Computed values

| Crystal | Symmetry | System | Functional | Remark | Result |
|---|---|---|---|---|---|
| excess hydrogen atom in a-MoN | - | single supercell, lowest-energy position, d(Mo) = 1.84, 1.94, 2.24 Å | DFT-r2SCAN | a learned potential made the glass | lowest of the three H vibrational frequencies with host atoms fixed 531 cm⁻¹; H vibrational frequency (host atoms fixed, middle of three modes) 923 cm⁻¹; ω_max of the three H vibrational modes in the frozen-host approximation 1489 cm⁻¹ |
| amorphous Al2O3 with 7.2 OH/nm² | - | reaction O-H* + Ru(dmbd)(CO)3 → O-Ru(CO)3(dmbd·H)* (Ru(dmbd)(CO)3 = tricarbonyl(2,3-dimethylbutadiene)ruthenium), 1.11 nm² surface unit cell | rev-vdW-DF2//r²SCAN+rVV10 | not checked against measurements; one patch of a glass that a learned potential made; the slab has a lower form | ΔE_rxn (separated reactants → adsorbed products) -0.17 eV |
| amorphous mixed oxide of indium, gallium and zinc in the atomic proportions 2:1:1 | - | Ga atom (bonded to 4 O at 1.85 to 1.97 Å), melt-quench model no. 7, without defects | DFT-r2SCAN | such values missed their lab check; a learned potential made the glass | ⁷¹Ga quadrupolar coupling constant C_Q 29.2 MHz; EFG asymmetry parameter η 0.76 |
| a-GaZnO (Ga:Zn = 5:1) | - | O atom (bonded to 2 Ga and 1 Zn; 3.27 Å from the defect) at an O vacancy holding one H (charge +1; as H on metal; the missing O was bonded to 3 Ga; nearest metals Ga at 1.7 Å, Ga at 1.8 Å, Ga at 2.2 Å, Ga at 3.5 Å and Ga at 3.5 Å) | DFT-r2SCAN | such values missed their lab check; a learned potential made the glass | ¹⁷O NMR quadrupolar coupling parameter C_Q 4.16 MHz; EFG asymmetry parameter η 0.39 |
| bare Mo(110) | - | reaction SiMe2(NMe2)2 → C6H17N2Si* + H* (by C-H scission; SiMe2(NMe2)2 = bis(dimethylamino)dimethylsilane), 1.12 nm² cell | rev-vdW-DF2//r²SCAN+rVV10 | r2SCAN+rVV10 missed its lab check on barriers | ΔETS (vs. separated reactants) -1.28 eV |
| cubic boron nitride | - | Cl_N defect, +1 charge state with 1 unpaired e⁻, excluding scattering by free carriers | HSE06 (partly with r²SCAN force constants) + T-matrix and Boltzmann transport | the same calculation in r2SCAN missed its lab check on dopants that give free carriers; the defect's scattering is probably a little low; leaves out scattering by the defect's spin or reorientation | lattice thermal conductivity at 300 K for a defect concentration of 1 × 10¹⁷ cm⁻³ 903 W/m·K; lattice thermal conductivity κL (300 K, 1e18 defects/cm³) 882 W/m·K; κL at 300 K with 1 × 10¹⁹ defects/cm³ 753 W/m·K; kph (300 K, defect conc. 1e20 cm⁻³) 438 W/m·K; lattice thermal conductivity at 300 K for a defect concentration of 1 × 10²¹ cm⁻³ 186 W/m·K |
| InAl7N8 | Cm, no. 8 | Zn_Al defect, chemically ordered alloy, 4b site, 4 N neighbors, mean bond length 1.90 Å | r²SCAN with HSE06 band edges + a polaron self-interaction correction | may be too deep; the host's gap may be too narrow; this method missed its lab check | (0/-1) CTL above the VBM 1.21 eV; (0/-1) CTL below the CBM 3.32 eV |
| the second transition state in the aqueous cleavage of the Ga-O bond of Ga(OH)2(H2O)-OIn(OH)2(H2O) (a cluster model of an oxide of In, Ga, Zn or Sn, such as IGZO or ITO) by HCl | - | 3 further explicit waters, etchant at 1 mol/L, its parts already together, a path on which the metal first binds the new group; at this point: Ga-O breaks | B3LYP-D4/C-PCM | - | Ga(central)–O(leaving) bond length 2.909 Å; modulus of the imaginary frequency ωi 73 cm⁻¹ |
| amorphous In-Ga oxide (In:Ga = 1:5) | - | Ga atom (neighbours O at 1.88, 1.89, 1.93 and 1.94 Å; H at 1.96 Å; nearest metal Ga at 2.93 Å; 1.96 Å from the defect) at an O vacancy holding two H (charge +1; as H2; the missing O was bonded to 3 Ga; nearest metals Ga at 2.2 Å, Ga at 2.2 Å, Ga at 2.5 Å, In at 3.5 Å and Ga at 3.7 Å) | HSE06 on r²SCAN geometries | a learned potential made the glass; it may ionize in a larger cell; this form is never the stable one in HSE06 | s-projected atomic spin population (PAW sphere) 0.047 electrons; p-projected spin density integrated over the atomic PAW sphere 0.048 electrons; nd↑ − nd↓ in the atom's PAW sphere 0.017 electrons |
| indium monophosphide | F-43m, no. 216 | under uniaxial strain perpendicular to (100), in-plane lattice parameters fixed | DFT-r2SCAN | - | true axial stress σt under 36% tensile strain 19.4 GPa; true axial stress σt under 39% tensile strain 19.4 GPa; true axial stress σt under 42% tensile strain 19.2 GPa; true axial stress σt under 45% tensile strain 18.9 GPa |
| amorphous InGaZnO4 of low density (5.53 g/cm³) | - | Ga atom (bonded to 4 O; 2.93 Å from the defect) at interstitial H (charge -1; as a hydroxyl; nearest metals Zn at 2.3 Å, In at 2.6 Å, Zn at 2.9 Å, In at 2.9 Å and Ga at 2.9 Å) | HSE06 on r²SCAN geometries | such values missed their lab check; a learned potential made the glass; metals trap two of the electrons, and in HSE06 such forms are almost never as stable as charge +1 | ⁷¹Ga quadrupolar coupling constant C_Q -14.5 MHz |
| gaseous AsCl2(SMe) | - | name: dichloro(methanethiolato)arsine | ωB97X-D3(BJ) | - | q_Hirshfeld(As) 0.30 e; net charge on each Cl atom from Hirshfeld population analysis -0.13 e; Hirshfeld charge on the methanethiolato ligand -0.04 e |